[MACE-MPA-0 (machine-learned potential)] Co4CuTa (#216): formation energy from the elements = -0.07 eV/atom
[DFT (PBEsol)] CoCr3Nb2 (#166): formation energy from the elements = -0.06 eV/atom
[MACE-MPA-0 (machine-learned potential)] CoHf2Ni (#11): formation energy from the elements = -0.48 eV/atom
[DFT (PBEsol)] AuCu2PdSn2 (#129), (2,2) superlattice: formation energy from the elements = -0.20 eV/atom